## MnCoBi2Sb2 (Pm)
DFT (PBE) results
density: 9.291 g/cm³
mean distance to the nearest neighbour: 2.601 Å
lattice constant a: 5.812 Å
lattice constant b: 3.548 Å
lattice constant c: 6.719 Å
β of the conventional cell: 90.02 °

## Sr2InPO6 (Fm-3m), (110) surface, 10.9 Å film
HSE06@PBE results
electron affinity: 4.69 eV

## In3GaSb4 (P-43m)
PET-OMAD-S (machine-learned potential) results
bulk modulus: 42 GPa

## cuprite red copper oxide, (111) surface, 12.2-Å-thick slab
HSE06 hybrid DFT results
electron affinity: 3.76 eV
experimental value: Cu2O (Pn-3m): electron affinity = 3.1 eV (approximate value)

## MoSeTe (P-6m2), Nb at the Mo position (next to 3 Se and 3 Te), dopant: Nb, 8.33%
rev-vdW-DF2 results
remark: doubtful
net spin moment of the cell: 0.235 μB
largest spin moment on one atom: 0.051 μB

## AgCuAl3 (P3m1), (11-20) surface, 4.2-Å-thick slab
PBE+D3(BJ) results
work function: 4.55 eV

## Zr2NbN3 (P-3m1), (10-10) surface, 8.3-Å-thick slab
DFT (PBEsol) results
work function: 3.75 eV

## CdZnO2 (P3m1), Ag at the Cd position, 1 of 9 replaced
DFT (PBEsol) results
net spin moment of the cell: 1.074 μB
largest spin moment on one atom: 0.278 μB

## Cr3MnGaAl (P4mm), (110) surface, 6.1-Å-thick slab
DFT (PBEsol) results
remark: doubtful
surface energy: 2.32 J/m²

## CrB-type SrSi (Cmcm), (100) surface, 7.2 Å film
PBE+D3 results
density of states within about 0.2 eV of the Fermi level: 0.764 states/eV per atom

## CrH2 (Fm-3m), Sn substituting for Cr, 1 in 8
DFT (PBE) results
remark: not the ground state
substitution energy: 2.72 eV

## strontium iron arsenide (I4/mmm), (101) surface, 3.7-Å-thick slab
DFT (PBEsol) results
surface energy: 1.33 J/m²

## Sr2CN2Cl2 (C2/m)
DFT (PBEsol) results
theoretical band gap: 4.28 eV

## YThNi4B4C2 (Cmmm)
r2SCAN meta-GGA results
density: 7.742 g/cm³
mean distance to the nearest neighbour: 1.873 Å
lattice constant a: 5.107 Å
lattice constant b: 10.26 Å
lattice constant c: 5.102 Å
mean distance from Th to its 4 nearest neighbours: 2.552 Å

## Zr2Co21B6 (Fm-3m), neutral B interstitial, 29-atom cell
DFT (PBE) results
density of states within about 0.4 eV of the Fermi level: 0.971 states/eV per atom
spin polarisation near the Fermi level: -39.45 %
net spin moment of the cell: 18.02 μB
largest spin moment on one atom: 1.653 μB

## CoNiSi (F-43m), (110) surface, 5.7 Å film
MACE-MPA-0 (machine-learned potential) results
surface energy: 1.51 J/m²